Calculations on the reaction Ru(C2H5)Cp(CO)2(g) + 2 CH3CH(CH3)OH(g) → Ru(s) + 2 CH3C(CH2)OH(g) + 7/2 C2H4(g) + 2 CO(g) with optB88-vdW//rev-vdW-DF2 (remark: this method missed its lab check, putting depositions too far uphill) yield a reaction energy (electronic) of 4.80 eV, a reaction free energy at 200 °C with each gas at 1 bar of 1.00 eV, a reaction free energy at 300 °C with each gas at 1 bar of 0.29 eV and a reaction free energy at 400 °C with each gas at 1 bar of -0.42 eV.